Simulation summary

According to DFT (r2SCAN), Y$_6$O$_8$(O$_2$) in C2/m, no. 12 has a density of 5.36 g/cm³, an energy above competing phases of 31 meV/atom and a cohesive energy of 6.92 eV/atom.
At the r2SCAN+U level, KCo(CO3)2 in R-3 shows a density of 3.16 g/cm³.
At the DFT (r2SCAN) level, Ni3Pd4Cu in R-3m shows a density of 10.50 g/cm³, a cohesive energy of 4.25 eV/atom and a states at Fermi level of 0.633 per eV per atom.
At the DFT (r2SCAN) level, Gd$_2$Hf$_2$O$_7$ in Fd$\bar{3}$m, no. 227 shows a density of 8.91 g/cm³, an energy above competing phases of -2 meV/atom and a cohesive energy of 7.51 eV/atom.
According to r2SCAN+U, NiW$_2$O$_6$ in Fm$\bar{3}$m, no. 225 has a density of 7.72 g/cm³, an energy above competing phases of 293 meV/atom and a states at Fermi level of 0.17 per eV per atom.
According to r2SCAN+U, ZrTiO$_3$ in Pbca, no. 61 has a density of 5.18 g/cm³ and an energy above competing phases of 69 meV/atom.
According to r2SCAN+rVV10, Ga$_2$O(CN$_2$)$_2$ in P$\bar{3}$, no. 147 has a density of 3.85 g/cm³, an energy above competing phases of 217 meV/atom, a cohesive energy of 5.24 eV/atom and a states at Fermi level of 0.03 per eV per atom.
At the r2SCAN+rVV10 level, Co$_5$SiP$_2$ in P4/nmm, no. 129 shows a density of 7.36 g/cm³, an energy above competing phases of 51 meV/atom, a cohesive energy of 5.03 eV/atom and a states at Fermi level of 0.39 per eV per atom.